Computed values

* gas-phase dissociation GaH(NEtMe) → Ga(NEtMe) + H: CCSD(T)//ωB97X-D3(BJ) (remark: not checked against measurements) bond strength (BDE, 0 K) 1.29 eV
* monoclinic ZrO$_2$, molybdenum replacing zirconium ($\mathrm{Mo_{Zr}}$), charge +2, atom: Zr with 7 O at 2.04 to 2.24 Å, 4.0 Å from the defect: PBEsol ΔSCF on r²SCAN geometries (remark: such values missed their lab check, which had only other elements) Zr 3d XPS chemical shift relative to the defect-free host 0.49 eV
* bare W(110) surface, reaction Mo(NMe2)4 → C8H23MoN4* + H* (by C-H scission; Mo(NMe2)4 = tetrakis(dimethylamido)molybdenum) at a full inhibitor layer of acetic acid (bound by AcOH → C2H3O2* + ½ H2; 7.4 per nm²), less one molecule per cell,, 1.48 nm² surface unit cell, gas-phase pressure of 10 Pa: transition-state theory on optB88-vdW//r²SCAN+rVV10 (remark: not checked against measurements; an unconfirmed saddle; the inhibitors move aside, over an unknown barrier; with estimated vibrations) Arrhenius activation energy for reaction from the adsorbed state (250 °C) 2.13 eV, decadic logarithm of the rate coefficient in s⁻¹ for reaction out of the adsorbed state at 250 °C -11.9, log10 of the fraction of impinging molecules that react at 250 °C -25.8
* bare Cu(111), O atom (in C3H9GeO3; bonded to C and Ge) of reacted Ge(OMe)4 (split into C3H9GeO3 (on Cu) and CH3O (on Cu)), coverage 1.14 per nm²: PBEsol ΔSCF on r²SCAN+rVV10 geometries (remark: not checked against measurements; other products may be lower) core-level O 1s binding-energy shift (relative to O bonded to C and Ge in gaseous Ge(OMe)4, after adding the adsorbate-free surface's work function) -1.48 eV
* aqueous cleavage of the Si-C bond of Si(OH)3-C2H5 (a cluster model of a low-k film, as made or after a plasma) by OH⁻, explicit solvation by 3 further H2O, 1 mol dm⁻³ etchant, by an associative mechanism: LC-ωPBE-D3(BJ)/SMD//B3LYP-D4 (remark: this method missed its lab check; the change with temperature is unreliable) decadic logarithm of the Eyring–Polanyi rate per bond in s⁻¹ at 80 °C with etchant at 1 mol dm⁻³ -10.7
* reaction [Sn(H$_2$O)$_5$]²⁺ ⇌ [Sn(OH)(H$_2$O)$_3$]⁺ + H$_2$O + H⁺ in aqueous solution: ωB97M-V/SMD//B3LYP-D4 with no outer waters and a literature proton hydration energy (remark: this method missed its lab check; the method's mean absolute error on like measurements is 4.1 log units) acid dissociation constant (pKa) at 25 °C -2.7, standard reaction free energy ΔG° at 25 °C -15.4 kJ mol⁻¹
* bilayer of GaSe-type In2SSe (S-In-In-Se from the bottom) on InSe sliding from AbbA BccB to AbbA CaaC stacking, stacking written from the bottom layer up, anion sites capitalized, lattice mismatch fully accommodated by strain: r²SCAN+rVV10 (remark: not checked against measurements) lattice constant 3.966 Å, in-plane strain ε$_{xx}$ = ε$_{yy}$ of the InSe layer -0.97 %, biaxial strain of the GaSe-type In2SSe (S-In-In-Se from the bottom) layer 0.93 %, magnitude of the electrostatic potential step across a lone GaSe-type In2SSe layer on this lattice 0.169 V, electrostatic potential step change (top − bottom, in vacuum) -34.9 mV, reversible 2D polarisation P$_⊥$ (half the absolute change in perpendicular dipole moment per unit area) 0.154 pC/m
* HfF$_4$ (bulk) in C2/c, etch reaction HfF4(s) + 4 CH4(g) → Hf(CH3)4(g) + 4 HF(g): HSE06-D3(BJ)//r²SCAN+rVV10 (remark: only r2SCAN+rVV10 has a lab check's verdict) energy of the overall reaction per atom removed 11.73 eV
* HBr(a) + O(a) → OH(a) + Br(a) on Mo(321): rev-vdW-DF2 (remark: not checked against measurements) reaction energy relative to isolated adsorbed species, without coadsorbate interactions -1.95 eV
* reaction BH$_2$(CO)(g) + e⁻ → BH(CO)⁻(g) + H(g): B2GP-PLYP-D3(BJ)//ωB97X-D3(BJ) (remark: not checked against measurements) minimum energy thermochemically required for the reaction at 0 K 2.71 eV
* gas-phase reaction Cu(acac)2 → Cu(acac)(CH3) + CH3C(O)CHCO, acac: acetylacetonate: PBE0-D3(BJ) (remark: a bond opens before this saddle, over an unknown barrier) magnitude of the imaginary frequency at the transition state 75 cm-1, carbon–carbon distance in the transition structure (bond being broken) 2.673 Å, TS Cu···O distance (bond cleavage) 2.00 Å, d$_{TS}$(Cu-C), forming bond 1.971 Å
* acetic acid adsorbed on α-cristobalite SiO2(101) with 4.9 F per nm², adsorbed without dissociation, 0.61/nm²: RPA@PBEsol//r²SCAN+rVV10 (remark: not checked against measurements) adsorption energy, negative when adsorption is favourable -0.41 eV
* gaseous RuO2H, name: hydridodioxoruthenium: binary-encounter-Bethe (BEB) theory on Hartree-Fock orbitals with an ωB97M-V threshold (remark: not checked against measurements; Hartree-Fock's electronic state may differ from DFT's) maximum total ionisation cross section by electron impact 7.01 Å², electron energy at the peak of the ionisation cross section 96 eV
* ordered Hf$_{0.5}$Zr$_{0.5}$O$_2$ in Pc, #7, silicon replacing hafnium ($\mathrm{Si_{Hf}}$), polar orthorhombic phase, Hf and Zr in alternate (001) planes, charge +1, spin 1/2, about C1 symmetry, nucleus: Hf with 7 O at 2.08 to 2.22 Å, 3.49 Å from the atom with the most spin: HSE (remark: the isotropic part lacks core polarization) smallest-magnitude principal value of the ¹⁷⁷Hf hyperfine tensor -7.94 MHz, ¹⁷⁷Hf HFC principal value A$_{ii}$ (second largest in magnitude) -8.42 MHz, hafnium-177 hyperfine interaction tensor eigenvalue farthest from zero -8.81 MHz
* Os in P6$_3$/mmc, #194, free-standing [2$\bar{1}$$\bar{1}$0] NW (diameter 0.63 nm), 6 atoms per unit cell, T = 300 K, transport along the wire axis: r²SCAN (remark: not checked against measurements; its moments are unsure; another spin state competes) ballistic conductance G$_b$ with E$_F$ shifted by -0.2 eV 6.00 G₀, ballistic conductance G$_b$ with E$_F$ shifted by -0.1 eV 5.76 G₀, ballistic conductance G$_b$ with E$_F$ shifted by +0.1 eV 5.05 G₀, ballistic conductance G$_b$ with E$_F$ shifted by +0.2 eV 5.04 G₀
* protolysis reaction AlF$_3$(g) + CH$_3$CH(CH$_3$)OH(g) → Al(CH$_3$CH(CH$_3$)O)F$_2$(g) + HF(g): ωB97X-D3(BJ) bond length r(Al–F) (reactant 1, reacting bond) 1.64 Å, MBO of the reacting Al–F bond in reactant 1 1.15, Hirshfeld charge of Al in the first reactant 0.86 e, second reactant's reacting H–O bond length 0.96 Å, H–O Mayer bond order in the second reactant (reacting bond) 0.98
* SiMeCl3 adsorbed on β-Si3N4(0001) with 6.0 NH2 and 6.0 NH per nm², adsorbed without dissociation, 0.67/nm²: r²SCAN+rVV10 smallest interatomic distance between non-bonded adsorbate Cl and surface H atoms 2.67 Å, maximum adsorption-induced Si–Cl bond length change 0.015 Å, maximum adsorption-induced Si–C bond length change -0.005 Å, maximum adsorption-induced C–H bond length change 0.001 Å
* bare TiN(100), reaction RuCp2 → C10H9Ru* + H* (by C-H scission, on the surface's metal atoms; RuCp2 = bis(cyclopentadienyl)ruthenium) at a full inhibitor layer of bis(dimethylamino)dimethylsilane (bound by SiMe2(NMe2)2 → SiC4H12N* + C2H6N*; 1.1 per nm²), less one molecule per cell,, 1.78 nm² cell: r²SCAN+rVV10 (remark: an unconfirmed saddle) reacting C···H separation at the transition state 1.50 Å, reacting H···Ti separation at the transition state 1.97 Å, reacting C···Ti separation at the transition state 2.32 Å
* ferroelectric orthorhombic HfO$_2$, interstitial hydrogen atom ($\mathrm{H_{i}}$), charge 0, spin 1/2, about C1 symmetry, nucleus: O with 4 Hf at 2.11 to 2.27 Å, 2.62 Å from the atom with the most spin: HSE (remark: this charge is never the stable one; the electron may be partly the host's own) ¹⁷O Fermi contact term -23.1 MHz, anisotropic ¹⁷O hyperfine coupling constant b (A∥ = a + 2b) -8.53 MHz, site spin magnetisation (Voronoi-cell integration) 0.072 electrons, PAW-sphere s spin population of the atom 0.003 electrons, PAW-sphere p spin population of the atom 0.035 electrons
* gas-phase reaction HBr → Br + H: PBE0-D3(BJ) (remark: not checked against measurements) ΔH$_{rxn}$ at 298 K 354.5 kJ mol⁻¹, ΔS$_{reaction}$ (T = 298 K, P = 1 bar) 91 J/(mol K)
* the gas-phase reaction GaEt3(PH3) → GaEt3 + PH3: a collision-limit estimate on r²SCAN-D4//PBE0-D3(BJ) (remark: not checked against measurements) log10 of the upper-bound first-order rate constant (s⁻¹) in the high-pressure limit at 200 °C 13.0
* wurtzite AlN with Lu on 16.7% of the cation sites, (0001) film at -3% biaxial strain, one quasi-random Al40Lu8N48 cell: DFT-LDA (remark: the same calculation in HSE06 missed its lab check) theoretical band gap E$_g$ (counting any defect levels) 3.87 eV
* gas-phase reaction Al(CH3)3 + Si(NH2)(OSiH3)3 → Al(CH3)2(NH2) + Si(CH3)(OSiH3)3, second reactant: a molecular model of an amino group on oxide; surface modeled: silicon oxynitride: ωB97X-D3(BJ) 298 K reaction entropy at 1 bar -24.2 J/(mol K), zero-point energy difference (products minus reactants) 5.3 kJ mol⁻¹
* bare (0001) surface of α-Al$_2$O$_3$, surface Al atom (bonded to 3 O, and to I of the adsorbate; 0.4 Å above the adsorbate-free surface's top heavy atom; one of 3 alike) beside reacted HfI4 (split into HfI3 (on Al and O) and I (on Al)), areal coverage of 0.73 per square nanometer: PBEsol ΔSCF on r²SCAN+rVV10 geometries (remark: its lab check passed, but had no case like this; its calibration, in a metal, may not carry over; other products may be lower) Al 2p3/2 binding energy (referenced to the vacuum level of the adsorbate-free surface, calibrated to one measured line) 78.89 eV
* polar orthorhombic (Pca21) HfO2 with Fe on 6.25% of the cation sites and compensating vacancies on 1.56% of the O sites, stress-free, one quasi-random Hf30Fe2O63 cell, uniform polarization reversal with oxygen crossing the cation planes, through Pbcm: r²SCAN+rVV10 mean anion shift relative to the cation sublattice 0.706 Å, average dynamical charge per anion along the switching path -2.03 e
* Al1 Au1 La1 in Pnma, #62, relaxed using the r2SCAN functional, b the shortest axis and a the longest: HSE06 + Boltzmann transport with a constant relaxation time (remark: the same calculation in r2SCAN missed its lab check on Hall coefficients for a constant mean free path) ordinary low-field Hall coefficient R$_H$ for B ∥ a at 295 K (negative for electrons) 4.54 ×10⁻¹⁰ m³/C, initial slope dρ_H/dB of the ordinary Hall resistivity for B ∥ b at 295 K (negative if electron-like) -3.52 ×10⁻¹⁰ m³/C, R$_H$ (ordinary, B → 0, B ∥ c, T = 295 K, negative if electron-like) 2.05 ×10⁻¹⁰ m³/C, low-field ordinary Hall constant at 295 K, averaged over field directions (positive if hole-like) 1.02 ×10⁻¹⁰ m³/C
* amorphous 4:2:3 indium-gallium-zinc oxide, In atom (neighbours O at 2.02, 2.14, 2.16, 2.20 and 2.24 Å; nearest metal Zn at 2.99 Å; 2.41 Å from the defect) at an O vacancy (charge +1; the missing O was bonded to 4 In; nearest metals In at 2.2 Å, In at 2.3 Å, In at 2.4 Å, In at 2.5 Å and In at 3.2 Å): r²SCAN (remark: not checked against measurements; a learned potential made the glass; it may ionize in a larger cell; this method's Ga and In couplings were 30 to 70% too small in two measured radicals; the isotropic part lacks core polarization; this form is never the stable one in HSE06) A$_{iso}$(¹¹⁵In) 557 MHz, A$_{min}$(¹¹⁵In) (hyperfine principal value of smallest magnitude) 542 MHz, ¹¹⁵In HFCC (intermediate-magnitude principal component) 542 MHz, ¹¹⁵In hyperfine coupling tensor principal component (largest in magnitude) 587 MHz
* gaseous SbCl2(NCO), name: dichloro(isocyanato)antimony: ωB97M-V//ωB97X-D3(BJ) Sb 5p weight in the excess-electron MO of the relaxed anion 77 %, Cl 3p weight in the excess-electron MO of the relaxed anion 14 %, RMS radius of the excess-electron orbital in the relaxed anion 2.0 Å
* a single Ru adatom on one layer of pseudomorphic Ru on Rh(111): r²SCAN+rVV10 (remark: this method missed its lab check on metal adatoms; the program warned about an electronic state; functionals disagree on its spin; the slab's magnetism may be an artefact; the added element's arrangement is assumed) E$_{ad}$, free-atom reference (negative for exothermic adsorption) -5.570 eV
* cyclo[CCHCHCHCH] adsorbed on Mo/Si-terminated tetragonal MoSi2(110): rev-vdW-DF2 minimum bond length from adsorbed-species carbon to surface silicon 1.90 Å, minimum bond length from adsorbed-species carbon to surface molybdenum 2.27 Å, d$_{max}$(C-C) within the adsorbate 1.45 Å, d(C–H) in the adsorbate 1.09 Å
* gas-phase dissociation SnMe3(SMe)⁻ → SnMe2(SMe)⁻ + CH3: ωB97M-V//ωB97X-D3(BJ) (remark: not checked against measurements; the ion is at best metastable) 0 K dissociation energy 0.73 eV
* Al1 As1, interstitial potassium atom ($\mathrm{K_{i}}$), Δμ$_i$ = 0 for all elements, relative to the elemental phases: r²SCAN with HSE06 band edges (remark: a lower state may be missing; not checked against measurements) defect formation energy E^f for a mid-gap Fermi level 2.70 eV, ground-state defect charge for E$_F$ − E$_V$ = E$_g$/2 1 e